{"compound": "gas-phase ion-pair formation e⁻ + MeSO3H → SO2(OH)⁻ + CH3⁺ + e⁻", "system": "parent molecule: methanesulfonic acid", "method": "r2SCAN-D4//ωB97X-D3(BJ)", "remark": "not checked against measurements", "thermochemical threshold at 0 K [eV]": 10.12}
{"compound": "dried non-crystalline SiO2 with strained, surface-exposed Si and free OH at an areal density of 1.4 nm⁻²", "system": "F atom (in C4F6; bonded to C; F-C 1.31 Å; one of 2 alike) of reacted hexafluorobutadiene (inserted into a surface Si-O bond), 0.69 nm⁻² coverage", "method": "r2SCAN on r2SCAN+rVV10 geometries", "remark": "one small patch, and a learned potential made the glass; the surface is metastable, as it has a lower form; other products may be lower", "F Bader charge (ground state) [e]": -0.65, "final-state partial charge on F from Bader analysis, including the charge of the core hole [e]": 0.08, "Bader electrons gained by the adsorbate upon core-hole creation (overestimates the charge transfer)": 0.13}
{"compound": "H_i in a-In-Zn-O (In:Zn = 5:1)", "system": "S6 (174-atom structural model)", "method": "r2SCAN meta-GGA", "remark": "a learned potential made the glass; not checked against measurements; the RPA puts such levels lower in energy; the trap may ionise in a larger cell", "depth of the thermodynamic transition level ε(+1/-1) below the CBM, using the most stable site for each charge [eV]": -1.31}
{"compound": "molecular N2 trapped interstitially in an amorphous In/Ga/Zn oxide, In:Ga:Zn = 2:1:3", "system": "at a site beside a void where it rests at charge 0 as an N2 molecule, with N bonded to Zn at 2.48 Å, and N bonded to Zn at 2.41 Å, Fermi level at the conduction band minimum, against N2 gas", "method": "HSE06 (relaxed in HSE06)", "remark": "a learned potential made the glass; not checked against measurements; without dispersion; one site in one model", "energy of formation for charge state 0 [eV]": 1.46}
{"compound": "wurtzite AlN", "space_group": "P63mc", "system": "interstitial Ni, neutral, 1e20 defects/cm³", "method": "r2SCAN + T-matrix and Boltzmann transport", "remark": "this method missed its lab check", "mode-averaged phonon-defect scattering rate at 2 THz with only the interatomic force constants (IFCs) perturbed [ns⁻¹]": 0.12, "mode-averaged phonon-defect scattering rate at 3 THz with only the interatomic force constants (IFCs) perturbed [ns⁻¹]": 0.70, "mode-averaged phonon-defect scattering rate at 4 THz with only the interatomic force constants (IFCs) perturbed [ns⁻¹]": 2.7, "mode-averaged phonon-defect scattering rate at 6 THz with only the interatomic force constants (IFCs) perturbed [ns⁻¹]": 22, "mode-averaged phonon-defect scattering rate at 8 THz with only the interatomic force constants (IFCs) perturbed [ns⁻¹]": 100, "mode-averaged phonon-defect scattering rate at 12 THz with only the interatomic force constants (IFCs) perturbed [ns⁻¹]": 160}
{"compound": "3C-SiC", "space_group": "No. 216", "system": "cobalt substitutional on carbon, +1 charge state, Co relaxes to an interstitial-like position next to the vacated site", "method": "HSE06 hybrid DFT", "remark": "from a small supercell, whose images affect the defect strongly; rough, as a distortion around the defect is nearly unstable", "longitudinal force constant between Co and each of the 3 nearest Si atoms neighboring it or its starting site [eV/Å²]": 12.7, "longitudinal force constant between Co and each of the 3 nearest C atoms neighboring it or its starting site [eV/Å²]": 4.3, "longitudinal spring constant between cobalt and its 4th nearest silicon atom among the neighbors of its relaxed and initial positions [eV/Å²]": -3.5}
{"compound": "amorphous Al2O3 surface with OH at an areal density of 7.2 nm⁻²", "system": "C atom (bonded to 3 H and N; one of 6 alike) of intact adsorbed Al(NMe2)3, 0.90 nm⁻² coverage", "method": "r2SCAN ΔSCF on r2SCAN+rVV10 geometries", "remark": "its lab check passed, but had no case like this; one small patch, and a learned potential made the glass; the surface is metastable, as it has a lower form; at best metastable, as a reacted form is lower; a bond of the surface opens", "EB(C 1s) (adsorbate-free surface E_vac = 0, calibrated to one experimental line) [eV]": 290.69}
{"compound": "gas-phase dissociation VO(OiPr)3 → V(OiPr)3 + O", "method": "B2GP-PLYP-D3(BJ)//ωB97X-D3(BJ)", "remark": "not checked against measurements", "D_0 [eV]": 7.05}
{"compound": "H-terminated Si(001)-(2×1) with nonrebonded SB steps", "system": "reaction Cl(g) + H* → HCl(g) (abstraction by a radical) at a surface Si atom at a step's edge, 4.73 nm² supercell", "method": "transition-state theory on HSE06-D3(BJ)//r2SCAN+rVV10", "remark": "r2SCAN+rVV10 missed its lab check on barriers; a barrierless path may exist; an electron probably moves on adsorption; other bonds change too; the surface has already gained unpaired spins", "common logarithm of the rate constant in s⁻¹ for the adsorbed reactant to cross the barrier at 400 °C": 6.0, "common logarithm of the rate constant in s⁻¹ for the adsorbed reactant to cross the barrier at 600 °C": 7.9, "common logarithm of the rate constant in s⁻¹ for the adsorbed reactant to cross the barrier at 800 °C": 9.1, "common logarithm of the rate constant in s⁻¹ for the adsorbed reactant to cross the barrier at 1000 °C": 9.9}
{"compound": "Ca/Si co-substituted wurtzite AlN with cation-site fractions of 16.7% Ca and 16.7% Si", "system": "(0001) layer biaxially strained by +3%, one Al32Ca8Si8N48 quasirandom cell, no configurational averaging", "method": "r2SCAN+rVV10", "calculated density [g/cm3]": 3.117, "effective IR-active phonon frequency for E ⊥ c [cm⁻¹]": 533, "effective frequency of polar phonons polarised along c [cm⁻¹]": 528}
{"compound": "reaction C2H6* → 2 CH3* on Al-terminated θ-CuAl2(001)", "method": "rev-vdW-DF2", "breaking C–C bond length in the transition state [Å]": 2.19, "imaginary frequency of the transition state (magnitude, rigid slab) [cm⁻¹]": 636, "net QTAIM charge on the adsorbate in the transition state [e]": -0.51, "ZPVE correction to the forward barrier height [eV]": -0.15}
{"compound": "gaseous RhFCl", "system": "name: chlorofluororhodium", "method": "ωB97M-V//ωB97X-D3(BJ)", "remark": "a ground state's spin is unsure", "E(cation, optimized) − E(cation, neutral geometry) [eV]": -0.26}
{"compound": "the reaction CH3O* → HCHO* + H* on Sc/Si-terminated ScSi(010) (axes c < a < b)", "method": "r2SCAN+rVV10//rev-vdW-DF2", "remark": "not checked against measurements", "ΔEr (each adsorbed species calculated separately) [eV]": 0.52}
{"compound": "Cu native-oxide surrogate, Cu2O(100) with 5.6 bridging OH per square nanometer", "system": "reaction O-H* + Hf(OiPr)4 → O-Hf(OiPr)3* + iPrOH (Hf(OiPr)4 = tetraisopropoxohafnium), A = 1.43 nm², P = 10 Pa", "method": "transition-state theory on optB88-vdW//r2SCAN+rVV10", "remark": "r2SCAN+rVV10 missed its lab check on sticking probabilities; crowded by its periodic images", "log10 of the rate constant of the reverse reaction in s⁻¹ at 250 °C": 10.9, "log10 of the reaction probability at 250 °C": 0.0}
{"compound": "O-vacancy defect in low-density a-InGaZnO4 (4.75 g cm⁻³)", "system": "S3 (168-atom structural model)", "method": "HISS", "remark": "a learned potential made the glass; not checked against measurements", "depth of the thermodynamic transition level ε(+2/0) below the CBM, using the most stable site for each charge [eV]": 0.45}
{"compound": "perovskite-phase BaSnO3", "system": "biaxially strained (001) film, ε = -2%, space group I4/mcm, pseudo-cubic frame with a ≤ b", "method": "DFT-LDA", "remark": "the same calculation in r2SCAN+rVV10 missed its lab check; r2SCAN+rVV10 missed a lab check of how strain shifts anatase's soft mode", "soft TO mode frequency for E ∥ a [cm⁻¹]": 142, "polar soft-mode frequency ωSM along b [cm⁻¹]": 142, "frequency of the c-polarised soft phonon [cm⁻¹]": 149, "soft-mode fraction of the ionic dielectric constant along a": 0.25, "fraction of the b-axis ionic permittivity due to the soft mode": 0.25, "ratio of the soft-mode dielectric strength to the ionic permittivity along c": 0.14}